Simulation summary

At the r²SCAN, with independent particles level, O3TiV (space group R3c, rhombohedral) (gap: own, wavelength: 365, period: 100, width: 30, height: 150) shows a Re(ñ) of the film at 365 nm of 2.18 and an extinction coefficient κ of the film at a wavelength of 365 nm of 0.43. At the r²SCAN+U, with independent particles level, FeSbO4 (space group Cmmm) (gap: own, wavelength: 365, period: 100, width: 30, height: 150) shows a Re(ñ) of the film at 365 nm of 2.73 and an extinction coefficient κ of the film at a wavelength of 365 nm of 0.52.